First-principles data

Calculations on the aqueous cleavage of the Si-N bond of SiF3-N(SiH3)2 (a cluster model of silicon nitride) by F⁻ (1 further explicit water, etchant at 1 mol/L, associative path) with ωB97M-V/SMD//B3LYP-D4 (remark: this method missed its lab check; with so few waters the separated reactants lie too high, so the etchant seems too reactive) yield an electronic energy of the third intermediate relative to the separated reactants (adduct) of -134.4 kJ/mol, an electronic energy of the fourth transition state relative to the separated reactants (Si-N breaks) of -130.3 kJ/mol and an electronic energy of the product complex relative to the separated reactants of -145.2 kJ/mol.
Calculations on an In atom (bonded to 6 O; 3.55 Å from the defect) at an O vacancy (charge +2; the missing O was bonded to 3 In; nearest metals In at 2.3 Å, In at 2.5 Å, In at 3.0 Å, In at 3.6 Å and In at 3.7 Å) in amorphous oxide of In and Zn in the atomic ratio 5:1 with LAK on r2SCAN geometries (remark: such values missed their lab check, which had only other elements; a learned potential made the glass; includes a lasting rearrangement of the glass; the sign means little, as η is near 1) yield a quadrupole coupling C_Q of ¹¹⁵In of -168 MHz.
With PBEsol on HSE06 geometries, we obtain for Y on La's site next to Y on La's site in hexagonal La2O3 in P-3m1 (charge +1, spin 1/2, about Cs symmetry, nucleus: La with 7 O at 2.37 to 2.71 Å, 4.34 Å from the atom with the most spin) a net spin on the atom (in its Voronoi cell) of 0.003 electrons.
With optB88-vdW//rev-vdW-DF2, we obtain for SiH3SiHSiH3 adsorbate on the Si-terminated (011) surface of IrSi (axis setting b < a < c) precovered with 8.9 Cl atoms per nm² (1.57 nm² cell) (remark: the same calculation in rev-vdW-DF2 missed its lab check on clean surfaces; the layer rearranges into a higher form than its reference, and a lower one may exist) a formation energy (against SiH4(g) and H2(g)) of -0.35 eV.
Calculations on the reaction MoO2Cl2 → MoO2Cl* + Cl* (dissociative adsorption) on bare Ir(111) (1.02 nm² cell) with rev-vdW-DF2//r2SCAN+rVV10 (remark: r2SCAN+rVV10 missed its lab check on barriers; a higher saddle may lie on the way; the saddle covers only a later part of the step; the saddle covers only part of the step) yield a reverse barrier of 0.16 eV.
Calculations on a near-interface H_i at the GaN(1-100)/Si3N4 interface (1.3 Å into the amorphous Si3N4 from interface 2, bonded to 1 N at charge +1, bonded to 1 Si at charge -1) with HSE06 hybrid DFT (remark: one site in one model; its depth differs with its charge) yield a net spin moment (charge state +1) of 0.00 μB, a length of the H atom's shortest bond, to N (charge state +1) of 1.033 Å and an intrinsic atomic orbital (IAO) charge of the H atom (charge state +1) of 0.33 e.
With PBEsol ΔSCF on r2SCAN+rVV10 geometries, we obtain for an Al atom (in C2H6Al; bonded to 2 C, and to 2 O of the surface) of the adsorbed product of the step O-H* + AlMe3 → O-AlMe2* + CH4 on hydroxylated rutile SnO2(110) with terminal OH groups at 4.7 per nm² and bridging OH groups at 4.7 per nm² (coverage 0.78 per nm²) (remark: not checked against measurements; the product may have lower forms) a core-level Al 2p3/2 binding-energy shift (relative to Al bonded to 3 C in gaseous AlMe3) of -1.26 eV.
With LC-ωPBE-D3(BJ)/SMD//B3LYP-D4, we obtain for Si-Si bond cleavage in Si(SiH3)F2-SiH3 (a cluster model of silicon) by OH⁻ in aqueous solution (2 further explicit waters, etchant at 1 mol/L, associative path) (remark: this method missed its lab check; no saddle was found, so a constrained structure stands in for it; in ωB97M-V/SMD it lies below a neighboring minimum, so is no barrier from that side) a Gibbs energy of the first transition state relative to the separated reactants (Si-O forms, 25 °C) of 36.6 kJ/mol.
Calculations on SiH2I2 adsorbed on the CH3O-precovered Si-terminated TaSi2(10-12) surface (7.9 CH3O/nm²) (1.53 nm² cell) with optB88-vdW//rev-vdW-DF2 (remark: the same calculation in rev-vdW-DF2 missed its lab check on clean surfaces; the surface itself rearranges; the layer rearranges into a lower form than its reference; an adsorbed state may be short-lived; it may split as it lands; the layer has a lower arrangement that the search missed; the search may have missed a lower arrangement of the layer; may include a further rebuilding of the surface) yield an adsorption energy (negative if bound) of -0.55 eV.
With harmonic transition-state theory on r2SCAN+rVV10//rev-vdW-DF2, we obtain for SiClN(CH3)2* dissociation into SiN(CH3)2* + Cl* on ScSi(010) (Sc/Si termination, c < a < b setting) (remark: the same calculation in rev-vdW-DF2 missed its lab check on barriers; the saddle is mainly another motion than the bond's breaking) a log10 of the forward rate constant in s⁻¹ (200 °C) of 11.8, a log10 of the forward rate constant in s⁻¹ (300 °C) of 11.9, a log10 of the forward rate constant in s⁻¹ (400 °C) of 11.9 and a log10 of the backward rate constant in s⁻¹ (300 °C, per site at unit coverages) of -2.5.
With DD-r2SCAN, we obtain for a pair made of a S atom occupying a C lattice site and a Si monovacancy in 4H-silicon carbide (on the hexagonal site of C and the quasi-cubic site of Si, net spin 2 μB at charge 0 and 1 μB at charge -1) (remark: the spin is unsure; such barriers missed their lab check, and real ones can be far lower) a Marcus capture barrier (electron capture at charge 0) of 0.81 eV and a Marcus capture barrier (hole capture at charge -1) of 1.77 eV.
With HSE06 hybrid DFT, we obtain for a near-interface Ga dangling bond with three N back-bonds at Al2SiO5/GaN(0001) (0.9 Å into the GaN from interface 1, the Ga face, (0001), of GaN against Al2SiO5, total charge 0, reaction: among the atoms of Ga• + H2, a step that breaks H-H and forms Ga-H) (remark: one path at one site in one model; a more direct path may be much lower; not checked against measurements) an energy of the transition state relative to the neutral dangling bond alone and H2 in the gas of 1.70 eV.
With r2SCAN meta-GGA, we obtain for an O monovacancy in wurtzite beryllium oxide in #186 (net spin 1 μB at charge +1 and 0 μB at charge 0) (remark: this method missed its lab check) a transition level above valence band (+1/0) of 3.34 eV and a transition level below conduction band (+1/0) of 5.22 eV.
With ωB97M-V//r2SCAN+rVV10, we obtain for the reaction O-AlMe(OiPr)* + O3 → O-AlMe(OCMe2-OOOH)* (oxidant's insertion; following O-H* + AlMe2(OiPr) → O-AlMe(OiPr)* + CH4; the grafted Al is bonded to one O and one OH of the surface) on hydroxylated α-Al2O3(0001) with 15.3 bridging OH/nm² (1.37 nm² cell) (remark: not checked against measurements; an electron probably moves on adsorption; its electronic state is in doubt; the surface has already gained unpaired spins) an adsorption energy before reaction (negative if bound) of -1.17 eV.
With ωB97M-V//r2SCAN+rVV10, we obtain for the etch step CH2F2(g) → CH2 (on 2 O) + 2 F (each on 1 Ti), with the surface's Ti-O and Ti-O parted (CH2F2 breaking its C-F bond) on clean anatase TiO2 (001) slab (1.28 nm² cell) (remark: not checked against measurements; the surface is metastable, as it has a lower form) an activation barrier (from the adsorbed state) of 0.76 eV, a transition-state energy (relative to the separated reactants) of 0.06 eV, a reverse barrier of 4.35 eV and an overall barrier (largest rise from any state to a later one) of 0.76 eV.
With PBEsol ΔSCF on r2SCAN+rVV10 geometries, we obtain for a C atom (bonded to 3 H and C) of intact adsorbed acetic acid on fluorinated wurtzite ZnO(10-10) with 11.9 F per nm² (coverage 0.75 per nm²) (remark: not checked against measurements; the surface is metastable, as it has a lower form) a core-level C 1s binding-energy shift (relative to C bonded to 3 H and C in gaseous AcOH) of -0.22 eV.